First-principles data

Formula, Space group, System, Functional, Computed E_gap [eV], experiment
NiPS3 (nickel hexathiohypodiphosphate), C2/m, +3% (001) biaxial strain, PBE0, 3.42, "unstrained NiPS3 (monoclinic, C2/m): band gap = 1.6 eV (approximate)"